intermetallic MnBe in P6_3mc / r²SCAN / mean atomic volume 10.6 Å^3/atom
Br2 I1 Rb1 in Pnma / G0W0 with spin-orbit coupling / computed bandgap energy 3.92 eV
intermetallic GdGa4 in Imma / r²SCAN / mean atomic volume 18.9 Å^3/atom
CaMg4GeAs2 in P-3m1 / r²SCAN / ΔHf -0.71 eV atom⁻¹
Au1 Cl1 Cs2 F8 in Immm / HSE / computed bandgap energy 4.60 eV
RhPd3Zn4 in Im-3m / r²SCAN / modulus of rigidity (G) 62 GPa / Young's modulus (Y) 167 GPa
titanium nickel silicide Ti3Ni2Si in Fd-3m / r²SCAN / ΔHf -0.60 eV atom⁻¹
PmO(NO3) in Pmmn / rev-vdW-DF2 (remark: 4f moments left out) / magnetic moment 0.00 Bohr magnetons per atom
B1 Si1 Ti1 in Pnma / r²SCAN / ΔHf -0.43 eV atom⁻¹
PbCoF6 in C2/m / r2SCAN+U / density 5.18 g cm⁻³
C1 Cl2 Yb2 in P-3m1 / r²SCAN / mean atomic volume 21.6 Å^3/atom
Li11Be2N5 in R3m / r²SCAN / ΔHf -0.63 eV atom⁻¹
sodium barium iron oxide NaBaFe2O6 in P1 / r²SCAN (remark: the magnetic order is undecided) / highest magnetic moment on any atom 3.20 μB / volume magnetization μ0M 0.07 T / abs(P(EF)) 5 % / FM stabilisation energy against the most favourable competing order -2.1 meV per magnetic atom
calcium lanthanum telluride CaLaTe2 in Pmmn / GGA-PBE / mean atomic volume 33.3 Å^3/atom
Rb2OsCl6 in I4/mmm / r2SCAN+rVV10 / magnetic moment 0.00 Bohr magnetons per atom
AcPaO4 in C2/c, no spin / r²SCAN / density 9.42 g cm⁻³ / cohesive energy of the solid 7.44 eV atom⁻¹